Computed values

BiSbS3 (C2), neutral Sb-on-Bi antisite, 30-atom cell, from the pure elements by GGA-PBEsol => ΔE_f 0.16 eV
Ag3Cu5O4 (Cm), neutral oxygen monovacancy (next to 2 Cu), 24-atom cell, from the pure elements by GGA-PBEsol (remark: doubtful) => ΔE_f 1.64 eV
HfSnSSe3 (P3m1), neutral Se-on-Sn antisite, 24-atom cell, from the pure elements by GGA-PBE (remark: doubtful: it includes the strain energy of another functional's geometry) => ΔE_f 1.47 eV
SrCaAsI (Pmm2), neutral calcium monovacancy, 32-atom cell, from the pure elements by vdW-DF-C09 (remark: doubtful: it includes the strain energy of another functional's geometry) => ΔE_f 2.55 eV
CrFeO3 (R32), neutral iron monovacancy, 40-atom cell, from the pure elements by GGA-PBEsol => ΔE_f 2.11 eV
TiMoS4 (P-6m2), neutral sulfur monovacancy (next to 3 Mo), 24-atom cell, from the pure elements by PBE+D3(BJ) => ΔE_f 3.51 eV
AuCuSn2 (P3m1), neutral copper-on-tin antisite (site 4 of 6), 36-atom cell, from the pure elements by GGA-PBEsol (remark: doubtful) => ΔE_f 1.34 eV
Cd6Se5Te (R3), neutral Se vacancy (site 3 of 3), 24-atom cell, from the pure elements by r²SCAN (remark: doubtful: it includes the strain energy of another functional's geometry) => ΔE_f 2.84 eV
gray selenium (Se), neutral hydrogen at an interstitial site, 27-atom cell, from the pure elements by PET-OMat-S (machine-learned potential) (remark: doubtful: it includes the strain energy of another functional's geometry) => ΔE_f 0.92 eV
Hf2CSn MAX phase, neutral hafnium monovacancy, 32-atom cell, from the pure elements by r²SCAN => ΔE_f 3.80 eV
InYSc2N4 (Pmm2), neutral yttrium monovacancy, 32-atom cell, from the pure elements by PET-OMat-S (machine-learned potential) => ΔE_f 8.90 eV
AgCuIn4 (I422), neutral indium monovacancy, 24-atom cell, from the pure elements by GGA-PBE (remark: doubtful: it includes the strain energy of another functional's geometry) => ΔE_f 0.33 eV
Ca2Pt3O8 (R-3m), neutral calcium monovacancy, 26-atom cell, from the pure elements by PET-OMat-S (machine-learned potential) => ΔE_f 7.79 eV
ordered Ta0.75Nb0.25C (I4/mmm), neutral tantalum monovacancy (site 2 of 2), 32-atom cell, from the pure elements by r²SCAN (remark: doubtful) => ΔE_f 4.12 eV
Hf4ZrN5 (I4/m), neutral N vacancy (next to 4 Hf and 2 Zr), 30-atom cell, from the pure elements by PET-OMAD-S (machine-learned potential) => ΔE_f 3.23 eV
HfTa2C3 (I4/mmm), neutral Hf-on-Ta antisite, 30-atom cell, from the pure elements by GGA-PBE (remark: doubtful: it includes the strain energy of another functional's geometry) => ΔE_f -0.94 eV